bare W(110), reaction MoO2Cl2 → MoO2Cl* + Cl* at a full inhibitor layer of butanethiol (bound by BuSH → C4H9S* + ½ H2; 6.1 per nm²), less one molecule per cell,, 1.48 nm² cell | r2SCAN+rVV10 (remark: not checked against measurements; the inhibitors move aside, over an unknown barrier; the reference layer relaxed to a lower form; the top may be a constrained point on the way into the layer) | ΔE‡ relative to the separated reactants -0.88 eV
Cu (111), bare, reaction Ru(EtCp)2 → C14H17Ru* + H* (by C-H scission; Ru(EtCp)2 = bis(ethylcyclopentadienyl)ruthenium) at a full inhibitor layer of 1,2,4-triazole (bound by triazole → C2H2N3* + ½ H2; 5.4 per nm²), less one molecule per cell,, in-plane cell area 1.48 nm² | optB88-vdW//r2SCAN+rVV10 (remark: not checked against measurements; an unconfirmed saddle; the inhibitors move aside, over an unknown barrier) | ΔE‡ relative to the separated reactants 1.39 eV | energy barrier with respect to the adsorbed state 2.33 eV | ΔE_TS, inhibited minus uninhibited surface, each at its best site 1.22 eV
a-SiO2 (4.1 OH/nm²), reaction CCTBA → Co2(CO)5(C6H10)* + CO (CCTBA = dicobalt hexacarbonyl tert-butylacetylene) at a full inhibitor layer of (dimethylamino)trimethylsilane (bound by SiMe3(NMe2) + H* → SiC3H9* + C2H7N; 2.8 per nm²), less one molecule per cell,, in-plane cell area 1.45 nm² | r2SCAN+rVV10 (remark: not checked against measurements; from a constrained structure, not a true saddle; one patch of a glass that a learned potential made; the slab has a lower form) | ΔE‡ relative to the separated reactants 0.78 eV | energy barrier with respect to the adsorbed state 1.63 eV | ΔE_TS, inhibited minus uninhibited surface, each at its best site 0.09 eV
Ru (0001), bare, reaction Si(NCO)4 → Si(NCO)3* + NCO* at a full inhibitor layer of (dimethylamino)trimethylsilane (bound by SiMe3(NMe2) → SiC5H14N* + ½ H2; 1.9 per nm²), less one molecule per cell,, in-plane cell area 1.57 nm² | r2SCAN+rVV10 (remark: not checked against measurements; an unconfirmed saddle) | ΔE‡ relative to the separated reactants -2.11 eV | energy barrier with respect to the adsorbed state 1.52 eV | ΔE_TS, inhibited minus uninhibited surface, each at its best site -0.24 eV
hydroxylated monoclinic HfO2(-111), with 2.3 terminal OH and 2.3 bridging OH per nm², reaction [C6H6N]* + MoCl5 → Cl* + [C6H6N]MoCl4 at a full inhibitor layer of aniline (bound by aniline + OH* → C6H6N* + H2O; 4.6 per nm²), 1.31 nm² cell | HSE06-D3(BJ)//r2SCAN+rVV10 (remark: not checked against measurements; a higher saddle may lie on the way; an unconfirmed saddle) | ΔE‡ relative to the separated reactants 1.92 eV | energy barrier with respect to the adsorbed state 2.58 eV
a-Al2O3 (7.2 OH/nm²), reaction [C2H5S2]* + MoCl5 → Cl* + [C2H5S2]MoCl4 at a full inhibitor layer of 1,2-ethanedithiol (bound by ethanedithiol + OH* → C2H5S2* + H2O; 2.7 per nm²), in-plane cell area 1.11 nm² | rev-vdW-DF2//r2SCAN+rVV10 (remark: not checked against measurements; an unconfirmed saddle; one patch of a glass that a learned potential made; the slab has a lower form) | ΔE‡ relative to the separated reactants -1.01 eV | energy barrier with respect to the adsorbed state 0.23 eV
bare (100) face of TiN, reaction Mo(cht)(CO)3 → Mo(cht)(CO)2* + CO* (Mo(cht)(CO)3 = tricarbonyl(cycloheptatriene)molybdenum) at a full inhibitor layer of 3-hexyne (bound by hexyne → C6H9* + ½ H2; 2.8 per nm²), in-plane cell area 1.78 nm² | optB88-vdW//r2SCAN+rVV10 (remark: not checked against measurements; from a constrained structure, not a true saddle) | ΔE‡ relative to the separated reactants 1.24 eV | energy barrier with respect to the adsorbed state 2.02 eV | ΔE_TS, inhibited minus uninhibited surface, each at its best site 2.08 eV